Simulation summary

TaNbC₂ in P3̄m1, at a pressure of 16 GPa; DFT-r2SCAN (remark: doubtful); electronic density of states near the Fermi level (within about 0.2 eV): 0.438 states/eV per atom
TiSnSe₄O₁₂ in P1̄; DFT-PBEsol; effective mass of electrons: 2.26 m_0
MnCoNi₄ in Pmmm; DFT (LDA); electronic density of states near the Fermi level (within about 0.2 eV): 1.372 states/eV per atom; spin polarization around the Fermi energy: 4.37 %; largest single-site spin moment (m_max): 1.664 μ_B
PtCo₂Pd in P3m1; DFT-PBEsol; lowest optical-branch frequency at the BZ center (negative for an imaginary mode): 64.05 cm⁻¹
Sc₄Ag₂MgAl in R3̄m; PET-OMat-S (machine-learned potential); atomic volume: 20.9 Å³ per atom
Pb₄SSeTe₂ in C2; DFT-r2SCAN (remark: doubtful: the cells may differ in a second way, such as a distortion that only some of them made, so their differences needn't come from the stated change); total energy with respect to the Pmmm-ordered phase: -26.83 meV/atom
HfVF₆ in Fm3̄m; DFT-PBEsol; E_f: -3.32 eV atom⁻¹
Au₂GaSn₂ in Cmc2₁; SevenNet-l3i5 (machine-learned potential); atomic volume: 25.2 Å³ per atom